Compound; Space group; Method; Remark; Result
TeBr2; P1; r2SCAN+rVV10; -; "Te 5s electron count per atom (filled states) 1.9; VBM-referenced center of mass of the occupied Te 5s partial DOS -11.10 eV; Te 5p electron count per atom (filled states) 3.4; Br 4p electron count per atom (filled states) 5.3; VBM-referenced center of mass of the occupied Br 4p partial DOS -1.97 eV"
KCdPdCl6; C2; HSE06 hybrid DFT; -; calculated Eg 1.96 eV
monoclinic FePaAsO5; C2/c; r2SCAN+U shifted to the HSE06 gap; -; "refractive index extrapolated to infinite wavelength 2.05; optical dielectric constant 4.22; n at 589 nm 2.13; static electronic birefringence 0.071; optical anisotropy Δn (589 nm) 0.086; Abbe value 18"
tetragonal Mg8Ni; I4/mmm; r2SCAN meta-GGA; -; "shear modulus μ 19.9 GPa; Young's modulus of elasticity 51.7 GPa; Poisson coefficient 0.30; mass density 2.31 g/cc; B 42.0 GPa; Ranganathan–Ostoja-Starzewski anisotropy index 15"
antiperovskite Sm3InN; -; r2SCAN meta-GGA; -; "ε2^inter(0.5 eV) 0.03; ε2^inter(0.75 eV) 0.02; ε2^inter(1 eV) 3.3; ε2^inter(1.25 eV) 15; ε2^inter(1.5 eV) 18; ε2^inter(2 eV) 34"
monoclinic ordered Sr3As1.5P0.5; P21/c; r2SCAN+rVV10 shifted to the HSE06 gap; -; "refractive index extrapolated to infinite wavelength 2.68; optical dielectric constant 7.19; n at 589 nm 3.33; static electronic birefringence 0.051; optical anisotropy Δn (589 nm) 0.247; direct absorption onset at α = 1 μm⁻¹ 1.54 eV"
tetragonal Mg2AgGa7; P-4m2; r2SCAN meta-GGA; -; average volume per atom 18.9 Å³/atom
monoclinic Ti8C2N3; C2/m; r2SCAN meta-GGA; -; "average atomic basin volume of titanium from Bader analysis 11.5 Å^3; average atomic basin volume of carbon from Bader analysis 13.6 Å^3; average atomic basin volume of nitrogen from Bader analysis 11.6 Å^3"
MgMnSe2; R-3m; HSE06 hybrid DFT; -; calculated smallest direct band-gap energy Eg,dir 2.46 eV
tetragonal Sc2Ti2O5Se2; I4/mmm; HSE06 hybrid DFT; -; calculated Eg 1.29 eV
orthorhombic C4H2BrIN2; Pnma; r2SCAN+rVV10 shifted to the HSE06 gap; -; "direct absorption onset at α = 1 μm⁻¹ 4.05 eV; calculated absorption onset energy minus bandgap 0.17 eV; direct absorption onset at α = 10 μm⁻¹ 4.17 eV; α at 589 nm (direct transitions only) 0.00 per μm; theoretical maximum power conversion efficiency of a 0.5 μm thick solar cell from direct absorption 0.0 %"
monoclinic Pd8GeAs2; C2/m; r2SCAN meta-GGA; metallic, and in good metals electrons carry most of the heat; "ratio of bulk modulus to shear modulus 5.27; longitudinal wave speed cL 4.32 km s⁻¹; transverse speed of sound 1.68 km s⁻¹; Debye sound velocity vD 1.91 km s⁻¹; Debye temperature TD 229 K; κ_min 0.69 W/m-K"
monoclinic ordered Na0.8Li0.2Br; C2/m; r2SCAN+rVV10; -; "hole mass along the b-axis 2.1 m_0; effective mass of holes at 9° to the ab-plane normal 2.4 m_0; hole eff. mass (9° from a) 2.5 m_0"
rhombohedral Ce3Pm4SmN8; R-3m; HSE06 hybrid DFT; 4f levels left out; calculated Eg 0.00 eV
LaThN2; R-3m; r2SCAN meta-GGA; -; "hyperbolic window width 0.00 eV; mean imaginary part of the interband dielectric function from 800 to 2500 nm 4.0"
trigonal AcRh2O6; P-31m; HSE06 hybrid DFT; -; calculated smallest direct band-gap energy Eg,dir 0.52 eV